Simulation summary

Formula & System & Theory & Remark & Initial-state Zn 1s binding-energy shift (relative to its element's mean in the defect-free film) [eV] & Initial-state Zn 1s binding-energy shift (relative to the same atom without the defect) [eV] \\
\hline
amorphous InGaZnO$_4$ (a-InGaZnO$_4$) & Zn atom (bonded to 4 O; 3.13 Å from the defect) at an O vacancy (charge +2; the missing O was bonded to 2 In and 1 Zn; nearest metals Zn at 2.0 Å, In at 2.1 Å, In at 2.3 Å, Zn at 2.7 Å and Zn at 3.1 Å) & DFT (r2SCAN) & not checked against measurements; a learned potential made the glass; without the cell's charged background, about 0.2 eV higher per unit of positive charge; with the core hole its sign may differ & -0.30 & 0.05 \\